Calculated properties

CoAl6 [Cmcm], (221) surface, no spin / r2SCAN+rVV10 / γ_surf: 1.22 J/m^2
Cu2MgSnTe4 [I-42m], temperature: 300, mass of: Te, mass: 32.0 / Boltzmann equation in r2SCAN, with Te's mass set to 32 / share of κ_lat due to interband phonon tunnelling at 300 K (r2SCAN, Boltzmann equation, mass substitution on one element): 1.42 % / four-phonon contribution to the total scattering rate of heat-carrying phonons at 300 K with one element's mass modified (BTE, r2SCAN): 20.2 % / κ-weighted median phonon MFP at 300 K with mass substitution on one element (Boltzmann transport, r2SCAN meta-GGA): 139.9 nm / r2SCAN phonon thermal conductivity in the a direction at 300 K from Boltzmann transport theory with one element's mass artificially altered: 7.23 W/(m K) / phonon thermal conductivity along the b axis at T = 300 K from r²SCAN Boltzmann transport calculations with the mass of one atomic species modified: 7.23 W/(m K) / κ_ph ∥ c (300 K, phonon BTE, DFT-r2SCAN, modified mass for one element): 6.26 W/(m K)
Tm2Te3 [Fddd] / HSE06 / lattice thermal conductivity along the most conductive direction at 300 K from the Boltzmann transport equation with HSE06: 2.31 W/(m K)
Ta₂Co₆C [Fm3̄m] / Meep, on r2SCAN / wire grid polarizer contrast ratio at 365 nm: 35.0 dB / TM transmittance of the wire-grid polarizer at 365 nm: 67 %
Ho₂Sc [R3̄m] / r2SCAN (remark: 4f moments left out) / maximum local magnetic moment: 0.23 Bohr magnetons / saturation magnetic polarisation J_s: 0.00 T / unsigned degree of spin polarisation at E_F: 0.00 % / energy change from FM to the most stable non-FM ordering: -13 meV per magnetic atom
(103)-oriented Tb₃As₂S surface [Immm] / r2SCAN+rVV10 / WF: 3.08 eV
SmAuSn [P63mc] / r2SCAN / energy width of the hyperbolic regime: 0.00 eV / chroma in the L*a*b* color space: 4 / lightness L*: 80 / color coordinate a*: -2 / colour coordinate b*: 4 / solar absorption efficiency of a flat surface: 48 %
Ca₂AgCoN₂ [Pmmm], temperature: 300, mass of: Ag, mass: 63.5 / Boltzmann equation in r2SCAN, with Ag's mass set to 63.5 / mean fractional linewidth ⟨Γ/ω⟩ at T = 300 K from the phonon BTE (r2SCAN, one element assigned a different mass): 3.56 % / share of κ_lat due to interband phonon tunnelling at 300 K (r2SCAN, Boltzmann equation, mass substitution on one element): 3.99 % / four-phonon contribution to the total scattering rate of heat-carrying phonons at 300 K with one element's mass modified (BTE, r2SCAN): 19.6 % / κ-weighted median phonon MFP at 300 K with mass substitution on one element (Boltzmann transport, r2SCAN meta-GGA): 9.1 nm
defect chalcopyrite cadmium gallium selenide [I4̄] / a thermal average over PBEsol's bands (fitted to HSE06's) / electron conductivity mass m*_c from the HSE06 band structure: 0.181 mₑ
HgTeO3 [P-1], gap: HSE06, wavelength: 589, thickness: 500 / r2SCAN with independent particles and HSE06's gap, at 589 nm / n at 589 nm (for ħω < direct E_g): 2.21 / birefringence Δn at 589 nm for a photon energy below the direct gap: 0.048
KFeCr₂O₈ [C2/m] / r2SCAN+U / net magnetization: 0.00 μB per atom
BiSc3S6 [P21/m] / a photodiode's simulation (drift-diffusion, with HSE06's gap and AMSET on r2SCAN's bands) / photodiode 3 dB bandwidth: 5.86 GHz / bandwidth × quantum efficiency: 5.85 GHz / saturation photocurrent density: 3065.9 A/cm²